Computed values

| Compound | Symmetry | Functional | V/N [Å^3/atom] |
|---|---|---|---|
| Mo-Pd-Ir compound Mo2Pd5Ir | #38 | DFT (LDA) | 14.2 |